Computed values

When Zr8Ir5RhFe2 (Cm) is calculated with HISS, the electronic DOS in a window of about ±0.4 eV centered on the Fermi energy is 0.521 states/eV per atom. We ran r²SCAN on CuGeP2 (Ama2) and found that its electronic DOS in a window of about ±0.4 eV centered on the Fermi energy is 0.314 states/eV per atom and its energy relative to the ordered I4̄2d structure is -0.232 meV per atom.